First-principles data

At the optPBE-vdW level, the InAl3AsSb3 (010) surface [Cm] (4.3 Å film) shows an EA of 3.8 eV.

At the revTPSS level, a two-dimensional crystal of Sb4SSeTe4 (remark: doubtful) shows an EA of 4.0 eV.

According to DFT (PBEsol), the (100) surface of MgZnS2 [Pnma] (9.4 Å film) has an EA of 3.5 eV.

According to SG4, Co substituting for Ga (6-fold site) in a sheet of Ga2S3 (1 in 16) has an EA of 4.9 eV.

At the HSEsol level, the (100) surface of Ca2Pb [Pnma] (11.0 Å film) shows an EA of 2.3 eV.

At the r2SCAN+D3(BJ) level, the (11-20) surface of HgZn2S2Se [R3m] (7.9 Å film) shows an EA of 4.1 eV.

According to DFT (PBEsol), the Pb4SnSe4Te (010) surface [Cm] (6.5 Å film) has an EA of 4.1 eV.

According to HISS, a (100) film of AgBS2 (about 13 Å thick (on the ordered crystal's own axes)) has an EA of 4.0 eV.

At the DFT (LDA) level, a two-dimensional crystal of YHBrI [R3m] (2 layers) (remark: doubtful) shows an EA of 3.5 eV.

At the BLYP level, the AgBiF4 (110) surface [I41md] (10.8 Å film) shows an EA of 3.6 eV.

At the DFT (PBEsol) level, the BaAuSbSe3 (010) surface [P21/m] (6.1 Å film) shows an EA of 3.6 eV.

According to DFT (PBEsol), the MgCdTe2 (010) surface [C2/m] (4.2 Å film) has an EA of 3.9 eV.